{"formula": "a 5-layer stack of WS2 in AbA CaC BcB CaC AbA stacking", "case": "sites lettered from the bottom, anions in capitals", "xc": "r²SCAN+rVV10", "remark": "not checked against measurements", "V_5 − V_4 (mean electrostatic potential at each layer's atoms, layers numbered from the bottom) [mV]": -60.7, "electron transfer into layer 5 from the underlying layer 4 [×10¹² cm⁻²]": 1.70}
{"formula": "5-layer WSe₂ slab with the stacking sequence AbA-BcB-AbA-CaC-AbA", "case": "stacking order: bottom → top, anions: uppercase", "xc": "r²SCAN+rVV10", "remark": "not checked against measurements", "V_5 − V_4 (mean electrostatic potential at each layer's atoms, layers numbered from the bottom) [mV]": -53.7, "electron transfer into layer 5 from the underlying layer 4 [×10¹² cm⁻²]": 1.52}
{"formula": "5-layer stack of BN in Ab Ca Ab Ca Ab stacking", "case": "stacking order: bottom → top, anions: uppercase", "xc": "r²SCAN+rVV10", "remark": "not checked against measurements", "V_5 − V_4 (mean electrostatic potential at each layer's atoms, layers numbered from the bottom) [mV]": 90.2, "electron transfer into layer 5 from the underlying layer 4 [×10¹² cm⁻²]": -2.98}
{"formula": "a 5-layer stack of MoS2 in AbA CaC BcB CbC BaB stacking", "case": "sites lettered from the bottom, anions in capitals", "xc": "r²SCAN+rVV10", "remark": "not checked against measurements", "V_5 − V_4 (mean electrostatic potential at each layer's atoms, layers numbered from the bottom) [mV]": -61.5, "electron transfer into layer 5 from the underlying layer 4 [×10¹² cm⁻²]": 1.78}
{"formula": "a 6-layer stack of InSe in AbbA BccB AbbA BccB AbbA BccB stacking", "case": "sites lettered from the bottom, anions in capitals", "xc": "r²SCAN+rVV10", "remark": "not checked against measurements", "V_5 − V_4 (mean electrostatic potential at each layer's atoms, layers numbered from the bottom) [mV]": 1.7, "electron transfer into layer 5 from the underlying layer 4 [×10¹² cm⁻²]": -0.34, "V_6 − V_5 (mean electrostatic potential at each layer's atoms, layers numbered from the bottom) [mV]": -16.2, "electron transfer into layer 6 from the underlying layer 5 [×10¹² cm⁻²]": 0.46}
{"formula": "5-layer stack of GaSe in AbbA BccB AbbA BccB AbbA stacking", "case": "stacking order: bottom → top, anions: uppercase", "xc": "r²SCAN+rVV10", "remark": "not checked against measurements", "V_5 − V_4 (mean electrostatic potential at each layer's atoms, layers numbered from the bottom) [mV]": 11.2, "electron transfer into layer 5 from the underlying layer 4 [×10¹² cm⁻²]": -0.61}